First-principles data

| Formula | System | Functional | Remark | Result |
|---|---|---|---|---|
| amorphous HfO2 | Zr on Hf's site, mean over sites | HSE06 | this method missed its lab check; a learned potential made the glass; only 1 of 6 sites gave a value | vertical level above valence band (charge +1 to 0) 2.37 eV; vertical level below conduction band (charge +1 to 0) 3.06 eV |
| a-Si40N40O20 | Cl-on-N substitution, site-averaged | HSE06 | this method missed its lab check in oxides; a learned potential made the glass; only 3 of 6 sites gave a value | vertical level above valence band (charge -1 to 0) 1.64 eV; vertical level below conduction band (charge -1 to 0) 2.94 eV |
| non-crystalline In0.1429Ga0.1429Zn0.1429O0.5714 | holes trapped by the film itself, averaged over sites | HSE06 | this method missed its lab check; a learned potential made the glass; only 1 of 6 sites gave a value | vertical level above valence band (charge +1 to +2) -0.69 eV; vertical level below conduction band (charge +1 to +2) 3.39 eV |
| a-O60Al40 | Pb-on-Al substitution, site-averaged | HSE06 | this method missed its lab check; a learned potential made the glass | vertical level above valence band (charge -1 to 0) 0.64 eV; vertical level below conduction band (charge -1 to 0) 4.83 eV |
| a-N57.14Si42.86 | interstitial Cl atom, site-averaged | HSE06 | this method missed its lab check in oxides; a learned potential made the glass | vertical level above valence band (charge 0 to -1) 2.45 eV; vertical level below conduction band (charge 0 to -1) 1.76 eV |
| a-O66.67Zr33.33 | interstitial Cu atom, site-averaged | HSE06 | this method missed its lab check; a learned potential made the glass; only 3 of 6 sites gave a value; often inside a band | vertical level above valence band (charge +2 to +3) -0.36 eV; vertical level below conduction band (charge +2 to +3) 5.55 eV |
| a-Al50N50 | Zr-on-Al substitution, site-averaged | HSE06 | this method missed its lab check in oxides; a learned potential made the glass | vertical level above valence band (charge 0 to +1) 1.93 eV; vertical level below conduction band (charge 0 to +1) 1.63 eV |